{"formula": "C11H11ClN2O3", "sg": "P-1", "xc": "r2SCAN+rVV10", "CBM effective mass [m₀]": 5.70}
{"formula": "BaScPuO6", "sg": "P-31c", "xc": "r²SCAN", "CBM effective mass [m₀]": 24.00}
{"formula": "Rb3LuCl6", "sg": "R-3", "xc": "r2SCAN+rVV10", "CBM effective mass [m₀]": 0.50}
{"formula": "NbTeI3", "sg": "P2/c", "xc": "r2SCAN+rVV10", "CBM effective mass [m₀]": 1.60}
{"formula": "Rb3YPu2S6", "sg": "C2/m", "xc": "r2SCAN+rVV10", "CBM effective mass [m₀]": 39.00}
{"formula": "TlCrSnCl6", "sg": "P312", "xc": "r2SCAN+U+rVV10", "CBM effective mass [m₀]": 4.30}
{"formula": "C14H16AlNS2", "sg": "P-1", "xc": "r2SCAN+rVV10", "CBM effective mass [m₀]": 25.00}
{"formula": "K2Pb3F8", "sg": "C2/m", "xc": "r²SCAN", "CBM effective mass [m₀]": 0.74}